DFT results

* cubic FeLuO6Sr2 [Fm-3m]: DFT-PBEsol (remark: not the ground state) E_f -2.53 eV atom⁻¹